Computed values

| crystal | space group | system | functional | remark | result |
|---|---|---|---|---|---|
| hydroxyl-terminated α-Al2O3(0001) (15.3 μ-OH/nm²) | - | band of the bend of OH bonded to two Al (one mode per cell) at the reacting site after the step O-MoCl4* + H2O → O-MoCl3(OH)* + HCl (earlier: MoCl5 binds at O-H and loses Cl as HCl), cell area 1.4 nm² | r²SCAN+rVV10 | such values missed their lab check in r2SCAN+rVV10; the product may have lower forms | vibrational frequency in the harmonic approximation 849 cm⁻¹; harmonic wavenumber with deuterium substituted for hydrogen 685 cm⁻¹ |
| cubic Al3InP4 | No. 215 | C replacing In, ordered phase of the alloy | DD-RSH-CAM | - | nearest-neighbor C-P distance (charge state +1) 1.98 Å; distance of the C atom from the lattice site, charge +1 0.04 Å; nearest-neighbor C-P distance (charge state 0) 1.90 Å; distance of the C atom from the lattice site, charge 0 0.46 Å; nearest-neighbor C-P distance (charge state -1) 1.84 Å; distance of the C atom from the lattice site, charge -1 0.88 Å |
| wurtzite AlN | P63mc | B on Al's site next to Y on Al's site, charge +1, Cs symmetry, local vibrational mode: the 2nd highest of 2 | HSE06 at r²SCAN's lattice | - | vibrational frequency in the harmonic approximation 997 cm⁻¹ |
| orthorhombic HfO2 | No. 29 | Sc replacing Hf, net spin moment: 1 μB for charge 0, 0 μB for charge -1 | r2SCAN | the same atoms are lower as another defect; from an extrapolated curve; such barriers missed their lab check, and real ones can be far lower | classical hole-capture energy barrier from the crossing of the configuration-coordinate curves, initial charge -1 0.15 eV; Marcus-theory energy barrier to hole capture, initial charge -1 0.17 eV |